Simulation summary

Task: estimate the MACE-MPA-0 (machine-learned potential) result for Pu2Rh2In [P4/mbm].
Answer: formation energy -0.6 eV per atom

Task: estimate the SevenNet-0 (machine-learned potential) result for Mn4Fe3NiGe4 [Imm2].
Answer: formation energy -0.1 eV per atom

Task: estimate the AM05 result for ordered Zr1.5Ti0.5Ge [Fmm2] (remark: doubtful: it includes the strain energy of another functional's geometry).
Answer: formation energy -0.7 eV per atom

Task: estimate the PBEsol result for In2 Pd6 Sc3 Y1 [Immm].
Answer: formation energy -0.8 eV per atom

Q: What does rev-vdW-DF2 give for InSb3Te6 [Pm]?
A: The formation energy is -0.2 eV per atom.

Q: What does SevenNet-l3i5 (machine-learned potential) give for In3 La2 S1 Se5 Y1 [P1]?
A: The formation energy is -1.3 eV per atom.

Q: What does MACE-MPA-0 (machine-learned potential) give for Al1 As3 B3 N1 [Amm2]?
A: The formation energy is -0.2 eV per atom.

Task: estimate the PBEsol result for Ga2 Pd2 Y1 Zn1 [P-3m1].
Answer: formation energy -0.7 eV per atom

Q: What does SevenNet-0+D3(BJ) (machine-learned potential) give for Hf1 S4 Sn1 [P2_1/m]?
A: The formation energy is -1.1 eV per atom.

Task: estimate the LAK result for SrTaNO2 [Pmc21] (remark: doubtful: it includes the strain energy of another functional's geometry).
Answer: formation energy -2.7 eV per atom

Q: What does PET-OMat-S (machine-learned potential) give for Al2 C6 Hf1 Nb7 [P3m1]?
A: The formation energy is -0.6 eV per atom.

Q: What does LDA give for B4 N3 P1 [Imm2]?
A: The formation energy is -0.8 eV per atom.

Task: estimate the r2SCAN result for Br2 H1 K1 [P6_3/mmc].
Answer: formation energy -1.2 eV per atom

Q: What does PBEsol give for Au2 Cu3 Pd3 [Cmmm]?
A: The formation energy is -0.1 eV per atom.

Task: estimate the GAM result for Ni1 Sc1 Sn1 [Pnma] (remark: doubtful: it includes the strain energy of another functional's geometry).
Answer: formation energy -0.5 eV per atom

Q: What does r2SCAN+D3(BJ)-ATM+SOC give for As3 Sc4 Te3 Y2 [P-1] (remark: doubtful: it includes the strain energy of another functional's geometry)?
A: The formation energy is -1.6 eV per atom.

Task: estimate the rev-vdW-DF2 result for Se2 Ti1 [P6_3/mmc].
Answer: formation energy -1.1 eV per atom

Task: estimate the r2SCAN+rVV10 result for Co4 Ta1 Ti5 [P4/mmm] (remark: doubtful: it includes the strain energy of another functional's geometry).
Answer: formation energy -0.3 eV per atom

Task: estimate the LDA result for C3 Hf2 Nb1 [P-3m1] (remark: doubtful: it includes the strain energy of another functional's geometry).
Answer: formation energy -0.9 eV per atom

Q: What does HSE06 give for Cl4 Mg1 Tl2 [C2/m]?
A: The formation energy is -1.5 eV per atom.

Task: estimate the TM result for tetragonal scheelite BiVO4 [I4_1/a].
Answer: formation energy -2.0 eV per atom

Q: What does rMS-RPBEl give for Ta5 Te2 [I4/mmm] (remark: doubtful: it includes the strain energy of another functional's geometry)?
A: The formation energy is -0.2 eV per atom.

Q: What does PBEsol give for LaYAg2 [Fm-3m]?
A: The formation energy is -0.3 eV per atom.

Task: estimate the HSE06 result for Ca3Ir2B [C2/c] (remark: doubtful: it includes the strain energy of another functional's geometry).
Answer: formation energy -0.4 eV per atom

Q: What does N12 give for I2 Mg1 S2 Sr2 [I4/mmm]?
A: The formation energy is -1.6 eV per atom.

Q: What does LDA give for a sheet of Mo2Se3Te [Pm] (1 layer) (remark: doubtful: it includes the strain energy of another functional's geometry)?
A: The formation energy is -0.5 eV per atom.

Q: What does PET-MAD-S 1.6 (machine-learned potential) give for CsScCdBr6 [P312]?
A: The formation energy is -1.8 eV per atom.

Task: estimate the r2SCAN+D3(BJ)-ATM result for Hg1 K2 Se1 Te1 [P2_1/m].
Answer: formation energy -0.9 eV per atom

Q: What does r2SCAN+SOC give for C1 N6 Ta5 W2 [P3m1]?
A: The formation energy is -0.9 eV per atom.

Q: What does PET-OMAD-S (machine-learned potential) give for ordered Au2C3Se2.5S0.5 [P1]?
A: The formation energy is 0.2 eV per atom.

Q: What does PBEsol give for Fe1 Ga2 Ni5 [I4/mmm]?
A: The formation energy is -0.2 eV per atom.

Task: estimate the SevenNet-l3i5+D3(BJ) (machine-learned potential) result for ordered Sn0.25Ge0.75Se2 [C2] (remark: doubtful: it relaxed to a cell whose proportions differ from the given one's by over 8%).
Answer: formation energy -0.3 eV per atom